Simulation summary

1. initially bare Mo(110), then modified (added S: 1.2 per nm²), recoil ejection of S from the surface, kick along the outward normal to the S atom, which has 4 S-Mo bonds to the surface and is outermost, 0.84 nm² cell at 0 K: r²SCAN (remark: this method missed its lab check on differences between elements' cohesive energies) unrelaxed binding energy of S (cost of removal as a neutral atom, all atoms fixed) 6.33 eV
2. 4H-SiC, Sc_Si–B_C, 4H polytype, charge -1, spin 1/2, on the hexagonal site of C and the quasi-cubic site of Si, about Cs symmetry, nucleus: Si with 3 C at 1.88 to 1.89 Å and 1 B at 1.90 Å, 1.9 Å from the atom with the most spin, mean of 2 alike: r²SCAN on HSE06 geometries site spin magnetisation (Voronoi-cell integration) 0.007 electrons
3. hydroxylated (101) face of α-cristobalite SiO₂ with 4.9 OH nm⁻² present as single silanols, band of the O-H stretch of hydrogen-bonded OH bonded to Si (one mode per cell) at the reacting site after the step O-MoOCl3* + NH3 → O-MoOCl2(NH2)* + HCl (earlier: MoOCl4 binds at O-H and loses Cl as HCl), A_cell = 1.6 nm²: rev-vdW-DF2 (remark: not checked against measurements; the product may have lower forms) absolute IR intensity A per cell (E-field perpendicular to the surface) 310 km/mol
4. CH3CH(CH3)OH adsorbed on Ir(111) precovered with 1.9 hfac per nm², 1.61 nm² cell, hfac: hexafluoroacetylacetonate: RPBE//rev-vdW-DF2 (remark: the same calculation in rev-vdW-DF2 missed its lab check on clean surfaces) adsorbate binding energy (negative = attractive) 0.73 eV
5. amorphous InGaZnO₄ with a low mass density of 5.53 g cm⁻³, Zn atom (neighbours O at 1.87, 1.94, 2.09 and 2.10 Å; nearest metal Zn at 2.85 Å; 2.52 Å from the defect) at interstitial H (charge +1; as a hydroxyl; nearest metals Ga at 2.3 Å, Zn at 2.4 Å, Zn at 2.5 Å, Zn at 2.5 Å and Ga at 2.9 Å): r²SCAN (remark: such values missed their lab check; a learned potential made the glass) ⁶⁷Zn quadrupole coupling C_Q (eQV_zz/h) -35.6 MHz, electric-field-gradient (EFG) asymmetry η 0.40
6. indium gallium oxide (amorphous, 3 In per 1 Ga), O atom (bonded to 3 In; 3.31 Å from the defect) at interstitial H (charge -1; as a hydroxyl; nearest metals In at 2.5 Å, In at 2.5 Å, In at 2.6 Å, In at 2.8 Å and In at 3.2 Å): r²SCAN (remark: such values missed their lab check; a learned potential made the glass; metals trap two of the electrons, and in HSE06 such forms are almost never as stable as charge +1; includes a lasting rearrangement of the glass) NQCC C_Q for ¹⁷O 4.71 MHz, electric-field-gradient (EFG) asymmetry η 0.26
7. gaseous HfOCl2, name: dichlorooxohafnium: G0W0@ωB97X-D3(BJ)//ωB97X-D3(BJ) (remark: not checked against measurements) EB of occupied level 7 (numbered from the HOMO, degenerate levels grouped) 12.8 eV, EB of occupied level 8 (numbered from the HOMO, degenerate levels grouped) 13.3 eV, EB of occupied level 9 (numbered from the HOMO, degenerate levels grouped) 13.8 eV, EB of occupied level 10 (numbered from the HOMO, degenerate levels grouped) 24.7 eV, EB of occupied level 11 (numbered from the HOMO, degenerate levels grouped) 24.8 eV, EB of occupied level 12 (numbered from the HOMO, degenerate levels grouped) 26.9 eV
8. gaseous Y(NH2)(NMe2)2, name: amidobis(dimethylamido)yttrium: ωB97M-V//ωB97X-D3(BJ) (remark: not checked against measurements) IP_vert 7.54 eV, adiabatic ionization energy 6.98 eV, adiabatic electron affinity (AEA) 0.24 eV, vertical detachment energy of the anion 0.50 eV
9. Pt(CH3C(O)CHC(CH2)O)(acac) adsorbed on Pt(111), acac: acetylacetonate: rev-vdW-DF2 (remark: this method missed its lab check) formation energy referenced to solid Pt and gas-phase CH₄, H₂O and H₂ 9.89 eV
10. monoclinic HfO₂, Sn_Hf–Sn_Hf, most stable configuration of each charge state: DD-r²SCAN (remark: not checked against measurements) transition level ε(+/0) measured from the VBM 0.68 eV, pressure dependence of the (+1/0) level above EV, d(ET − EV)/dP -3 meV/GPa, pressure coefficient of EC − ε(+1/0) 11 meV/GPa
11. the reaction CH3OH* → CH3* + OH* on Si/Ti-terminated Ti5Si3(0001): harmonic transition-state theory on optB88-vdW//rev-vdW-DF2 (remark: the same calculation in rev-vdW-DF2 missed its lab check on barriers; the program warned about an electronic state) log10 of the rate constant of the forward reaction in s⁻¹ at 200 °C 6.9, log10 of the rate constant of the forward reaction in s⁻¹ at 300 °C 8.0, log10 of the rate constant of the forward reaction in s⁻¹ at 400 °C 8.8, 300 °C reverse rate constant per site at unit coverages, log10(k/s⁻¹) -19.4, log10 of the reaction probability per incident gas molecule at 300 °C 0.0
12. aqueous Si–O hydrolysis (cluster: SiF₃-OSi(OH)F₂, model for: SiO₂, reagent: H2O, assisting species: H₃PO₄), 3 extra explicit H2O, [etchant] = 1 M, associative pathway: ωB97M-V/SMD//B3LYP-D4 (remark: this method missed its lab check; a lower path may exist) Gibbs free energy of activation ΔG‡ at 25 °C for the greatest climb from the reactants or any previously reached minimum (whether or not on the path) 50.1 kJ/mol, log10(k_Eyring/s⁻¹) per bond at 25 °C with 1 mol/L etchant 4.0, log10 of the bimolecular Eyring rate constant per bond (L mol⁻¹ s⁻¹, 25 °C, dilute limit) 6.2
13. MoO₂Br₂ adsorbed on Si-terminated Mo₃Si(110) precovered with 5.9 I per nm², lateral cell area: 1.35 nm²: r²SCAN+rVV10//rev-vdW-DF2 (remark: the same calculation in rev-vdW-DF2 missed its lab check on clean surfaces; the layer rearranges into a higher form than its reference, and a lower one may exist) adsorbate binding energy (negative = attractive) -0.90 eV
14. Ge(111), with one H on each top Ge atom, etch step (*Ge)SiHCl2 + H(g) → *Ge• + SiH2Cl2(g) (H• breaking the last Si-Ge back bond, from the Si side), 1.25 nm² cell: r²SCAN+rVV10 (remark: not checked against measurements; its electronic state is in doubt) energy change of reaction, separated reactants to products after desorption -1.04 eV, final-state energy before desorption, relative to the separated reactants -1.28 eV, E_des of the gaseous product 0.23 eV
15. the product complex of the gas-phase protolysis Zr(N(CH3)2)4 + CH3OH → Zr(N(CH3)2)3(CH3O) + HN(CH3)2, singlet: PBE0-D3(BJ)//ωB97X-D3(BJ) (remark: not checked against measurements) H_rel (298 K, separated reactants as zero) -126.2 kJ/mol
16. beta-Ga₂O₃ in C2/m, point defect Re_Ga, charge +3, spin 1/2, on the Ga site with 6 O at a mean 2.00 Å, about Cs symmetry, nucleus: Re with 6 O at 1.86 to 2.02 Å, part of the defect and with the most spin: r²SCAN on HSE06 geometries site spin magnetisation (Voronoi-cell integration) 0.726 electrons
17. perovskite CaTiO3 with 2 Nd for Ca and 1 Ca vacancy in 8 formula units, lowest arrangement found, stress-free, space group Pmm2, pseudocubic axes a ≤ b ≤ c: PBEsol on r²SCAN+rVV10 geometries (remark: not checked against measurements) average calcium Born charge along a 2.50 e, mean Born effective charge Z*bb of Ca 2.55 e, mean cc component of the Born effective charge tensor of Ca 2.54 e, average neodymium Born charge along a 3.73 e, mean Born effective charge Z*bb of Nd 3.85 e, mean cc component of the Born effective charge tensor of Nd 4.28 e
18. metathesis reaction IrHF₅ + AlH₃ → IrH₂F₄ + AlH₂F in the gas phase: ωB97M-V//ωB97X-D3(BJ) (remark: not checked against measurements; strong spin-orbit coupling is left out) quartet-path TS enthalpy at 298 K, elementary step 1 of 2, from separated reactants -296.9 kJ/mol
19. Cu in Fm-3m, randomly placed Ir atoms on Cu sites, 2.9 per 100 lattice sites, atoms at rest, averaged over directions: r²SCAN + Kubo-Greenwood on PBEsol geometries ρ_res 13.8 μΩ cm, ρ_res/c (c = defect concentration) 4.8 μΩ cm per % of sites
20. Si(100)-(2×1) with the dangling bond of each dimer atom saturated by H, band of the Si-H stretch of SiH bonded to three Si (4 modes per cell) at the reacting site before the step Si-H* + Mo(NtBu)2(NMe2)2 → Si-Mo(NtBu)2(NMe2)* + HNMe2, A_cell = 1.2 nm²: rev-vdW-DF2 average length of the stretching bonds 1.505 Å
21. hexagonal GaN, point defect Bᵢ, +1 charge state, excluding phonon scattering by free carriers, isotropic average: r²SCAN + T-matrix and Boltzmann transport (remark: this method missed its lab check on dopants that give free carriers; the defect's scattering is probably a little low) defect concentration giving ΔκL/κL,0 = −10% at 300 K 7.5e+18 cm⁻³, defect concentration giving ΔκL/κL,0 = −50% at 300 K 1e+20 cm⁻³
22. gaseous Hf(NMe2)(OH)3, name: (dimethylamido)trihydroxohafnium: CCSD(T)//ωB97X-D3(BJ) (remark: not checked against measurements) IP_vert 8.11 eV, adiabatic ionization energy 7.51 eV
23. CF₂ adsorbed on fluorinated MgO(111) with 13.1 bridging F per nm², molecular adsorption, coverage 1.09 nm⁻²: r²SCAN+rVV10 total Bader charge summed over the adsorbate atoms, net of nuclear charge 0.00 e, shift in the local vacuum level above the surface upon adsorption -0.03 eV
24. uncovered (111) face of rhodium, band of the antisymmetric Ru-C stretch of CH bonded to two C and Ru (mixed with the skeletal bend at CH bonded to two C and Ru; 2 modes per cell) at the reacting site after the step RuCp2 → Ru(C5H5)* + C5H5*, A_cell = 1.0 nm²: PBEsol (remark: such values missed their lab check in r2SCAN+rVV10; the product may have lower forms) intensity-weighted average harmonic wavenumber 333 cm⁻¹